{"compound": "Zn3 Zr1", "space_group": "P6₃/mmc, #194", "system": "neutral vacancy on the zirconium sublattice (VZr), Zn-rich limit, 24-atom supercell", "method": "mBEEF", "remark": "doubtful: it includes the strain energy of another functional's geometry", "energy of formation [eV]": 0.94}
{"compound": "Ag1 Cu1 In4", "space_group": "Cccm, #66", "system": "neutral silver on the copper site (AgCu), 36-atom host supercell, chemical potentials taken from the elemental phases", "method": "r2SCAN+SOC", "remark": "doubtful: it includes the strain energy of another functional's geometry", "energy of formation [eV]": -0.09}
{"compound": "Ca2CoPtN", "space_group": "P4/mmm", "system": "neutral Co vacancy, 30-atom cell, from the pure elements", "method": "r2SCAN+rVV10", "remark": "doubtful: it includes the strain energy of another functional's geometry", "energy of formation [eV]": 0.77}
{"compound": "Ge1 La1 P1 Ru2", "space_group": "I4mm, #107", "system": "neutral germanium on the ruthenium site (GeRu), 25-atom host supercell, chemical potentials taken from the elemental phases", "method": "PET-OMat-S (machine-learned potential)", "energy of formation [eV]": 2.32}
{"compound": "Bi1 Ca2 O6 Ta1", "space_group": "R3̄, #148", "system": "neutral vacancy on the calcium sublattice (VCa), 30-atom host supercell, chemical potentials taken from the elemental phases", "method": "PBEsol", "energy of formation [eV]": 6.93}
{"compound": "In6GaNAs6", "space_group": "P1", "system": "neutral As vacancy (site 5 of 6), 42-atom cell, from the pure elements", "method": "LDA", "remark": "doubtful: it includes the strain energy of another functional's geometry", "energy of formation [eV]": 1.57}
{"compound": "Ta2V3Co", "space_group": "R-3m", "system": "neutral V vacancy, 24-atom cell, from the pure elements", "method": "PET-OMat-S (machine-learned potential)", "energy of formation [eV]": 2.44}
{"compound": "Nb2 Ni1 S6", "space_group": "C2/m, #12", "system": "neutral interstitial nickel (Niᵢ), 27-atom host supercell, chemical potentials taken from the elemental phases", "method": "r2SCAN+rVV10", "energy of formation [eV]": -0.33}
{"compound": "Mg1 Pt2 Si2", "space_group": "C2/m, #12", "system": "neutral carbon at an interstitial site (Cᵢ), 30-atom host supercell, chemical potentials taken from the elemental phases", "method": "PBEsol", "energy of formation [eV]": 2.79}
{"compound": "CrSi2", "space_group": "Fddd", "system": "neutral Si-on-Cr antisite, 36-atom cell, Si-rich", "method": "PBEsol", "energy of formation [eV]": 3.27}
{"compound": "Au2 Ba1 Sb1 Sn1", "space_group": "I4̄m2, #119", "system": "neutral antimony on the tin site (SbSn), 25-atom host supercell, chemical potentials taken from the elemental phases", "method": "optB88-vdW", "remark": "doubtful: it includes the strain energy of another functional's geometry", "energy of formation [eV]": 0.12}
{"compound": "Mg1 Na2 Se4 Zr1", "space_group": "P2/m, #10", "system": "neutral sodium on the zirconium site (NaZr), 32-atom host supercell, chemical potentials taken from the elemental phases", "method": "HSE06", "remark": "doubtful: it includes the strain energy of another functional's geometry", "energy of formation [eV]": 6.26}
{"compound": "Al1 As1 Ni5", "space_group": "P4/mmm, #123", "system": "neutral vacancy on the aluminum sublattice (VAl), 28-atom host supercell, chemical potentials taken from the elemental phases", "method": "r²SCAN", "energy of formation [eV]": 4.41}
{"compound": "Cr1 Cu2 S8 Ti3", "space_group": "R3̄m, #166", "system": "neutral copper on the titanium site (CuTi), 28-atom host supercell, chemical potentials taken from the elemental phases", "method": "PBEsol", "remark": "not the ground state", "energy of formation [eV]": 3.95}
{"compound": "HfZr5N6", "space_group": "P-6m2", "system": "neutral Hf vacancy, 48-atom cell, from the pure elements", "method": "PET-OMAD-S (machine-learned potential)", "energy of formation [eV]": 5.04}
{"compound": "Mn1 Se8 Ti4", "space_group": "I4̄m2, #119", "system": "neutral hydrogen at an interstitial site (Hᵢ), 26-atom host supercell, chemical potentials taken from the elemental phases", "method": "r²SCAN", "energy of formation [eV]": 0.52}
{"compound": "Ge1 O8 Sn3", "space_group": "Cm, #8", "system": "neutral interstitial germanium (Geᵢ), 36-atom host supercell, chemical potentials taken from the elemental phases", "method": "HSE06", "remark": "doubtful: it includes the strain energy of another functional's geometry", "energy of formation [eV]": 1.84}
{"compound": "Al3 Ba2 In5", "space_group": "P4̄m2, #115", "system": "neutral vacancy on the indium sublattice (VIn) (site 3 of 4), 30-atom host supercell, chemical potentials taken from the elemental phases", "method": "LDA", "remark": "doubtful: it includes the strain energy of another functional's geometry", "energy of formation [eV]": 1.45}
{"compound": "Al1 Au1", "space_group": "P4/nmm, #129", "system": "neutral carbon at an interstitial site (Cᵢ), Al-rich limit, 32-atom supercell", "method": "MACE-MPA-0 (machine-learned potential)", "energy of formation [eV]": 2.93}
{"compound": "WRu2Ni", "space_group": "P4/mmm", "system": "neutral N interstitial, 32-atom cell, from the pure elements", "method": "optB86b-vdW", "remark": "doubtful: it includes the strain energy of another functional's geometry", "energy of formation [eV]": 0.67}
{"compound": "Mo1 Nb2 Se8 W1", "space_group": "P3m1, #156", "system": "neutral vacancy on the selenium sublattice (VSe) (site 4 of 8), 36-atom host supercell, chemical potentials taken from the elemental phases", "method": "r2SCAN+rVV10", "energy of formation [eV]": 3.73}
{"compound": "CmPt2", "space_group": "Fd-3m", "system": "neutral Pt-on-Cm antisite, 24-atom cell, Cm-rich", "method": "r²SCAN", "energy of formation [eV]": 3.44}
{"compound": "Al1 Ga7 Sb8", "space_group": "Pmm2, #25", "system": "neutral vacancy on the gallium sublattice (VGa) (site 3 of 5), 32-atom host supercell, chemical potentials taken from the elemental phases", "method": "MS0", "remark": "doubtful: it includes the strain energy of another functional's geometry", "energy of formation [eV]": 2.37}
{"compound": "Br6 Mn1 Tl1 V1", "space_group": "P312, #149", "system": "neutral vacancy on the bromine sublattice (v_Br), 27-atom host supercell, chemical potentials taken from the elemental phases", "method": "r²SCAN", "remark": "doubtful: the run may have ended in a false, metastable or unconverged electronic or spin state", "energy of formation [eV]": 1.26}
{"compound": "Bi1 Ga2 O8 Sb1", "space_group": "Cmmm, #65", "system": "neutral vacancy on the bismuth sublattice (VBi), 48-atom host supercell, chemical potentials taken from the elemental phases", "method": "PBEsol", "energy of formation [eV]": 10.77}
{"compound": "Cu1 F4 Sr1", "space_group": "I4/mcm, #140", "system": "neutral vacancy on the strontium sublattice (VSr), 24-atom host supercell, chemical potentials taken from the elemental phases", "method": "HSE06", "remark": "doubtful: it includes the strain energy of another functional's geometry", "energy of formation [eV]": 13.32}
{"compound": "Ag1 Ba2 In7", "space_group": "P4̄m2, #115", "system": "neutral vacancy on the indium sublattice (VIn) (site 1 of 5), 30-atom host supercell, chemical potentials taken from the elemental phases", "method": "r²SCAN", "energy of formation [eV]": 1.01}
{"compound": "vacancy-ordered double perovskite Cs₂ZrCl₆", "system": "neutral vacancy on the zirconium sublattice (VZr), 36-atom host supercell, chemical potentials taken from the elemental phases", "method": "PBEsol", "energy of formation [eV]": 12.10}
{"compound": "Zr3Ta2Ti3Si8", "space_group": "Pm", "system": "neutral Zr vacancy (site 1 of 3), 32-atom cell, from the pure elements", "method": "SevenNet-l3i5 (machine-learned potential)", "energy of formation [eV]": 3.56}
{"compound": "Ga1 N1 Sc2 Y1", "space_group": "P4/mmm, #123", "system": "neutral oxygen at an interstitial site (Oᵢ), 30-atom host supercell, chemical potentials taken from the elemental phases", "method": "r2SCAN+D3(BJ)-ATM", "energy of formation [eV]": -4.45}
{"compound": "Au4 Ba3 Pd4", "space_group": "I4̄2m, #121", "system": "neutral vacancy on the gold sublattice (VAu), 33-atom host supercell, chemical potentials taken from the elemental phases", "method": "PET-OMAD-S (machine-learned potential)", "energy of formation [eV]": 0.98}
{"compound": "Nb1 Se6 Te2 W3", "space_group": "P3m1, #156", "system": "neutral niobium on the tellurium site (NbTe) (site 1 of 2), 36-atom host supercell, chemical potentials taken from the elemental phases", "method": "r²SCAN", "remark": "doubtful: it includes the strain energy of another functional's geometry", "energy of formation [eV]": 2.54}